At the PET-OMat-S (machine-learned potential) level, Ni₃CoCa₂P₄ in P-4m2 (remark: without LO-TO splitting) shows a highest zone-center phonon frequency of 347 cm⁻¹.